crystal & symmetry & system & theory & remark & ΔE_sub [eV] \\
\hline
half-Heusler ScPtSb & F-43m & Hf substituting for Sc, 1 in 16 & PBEsol & - & 1.42 \\
β-InSe & - & Se-site As (As_Se), 1 in 16 & LDA & doubtful: it includes the strain energy of another functional's geometry & 1.52 \\
Ru4GeSi3 & R3 & Sb substituting for Si, 1 in 12 & r2SCAN+SOC & doubtful: it includes the strain energy of another functional's geometry & 2.14 \\
TaSiC2 & P3m1 & As substituting for C (site 5 of 6), 1 in 18 & PBEsol & - & 0.93 \\